Simulation summary

| Formula | Symmetry | System | Method | E_surf [J m⁻²] |
|---|---|---|---|---|
| Ga2NAs | P3m1 | (11-20) face, 5.4 Å film | DFT (PBEsol) | 0.42 |